DFT results

InAl7N8 (Cm), vanadium (V, which isn't a vacancy) on Al's site, an ordered alloy, on the 4b site with 4 N neighbours at a mean 1.90 Å by DFT (r2SCAN) → nearest-neighbour distance d$_{NN}$ of V (neighbour: N), charge +2 1.81 Å, V off-site displacement, q = +2 0.02 Å, nearest-neighbour distance d$_{NN}$ of V (neighbour: N), charge +1 1.89 Å, V off-site displacement, q = +1 0.04 Å, nearest-neighbour distance d$_{NN}$ of V (neighbour: N), charge 0 1.98 Å, V off-site displacement, q = 0 0.06 Å